Simulation summary

crystal	space group	functional	remark	highest-frequency Γ mode without LO–TO splitting [cm⁻¹]
Mg₉Se₈Br₂	No. 166	r2SCAN+rVV10	without LO-TO splitting	337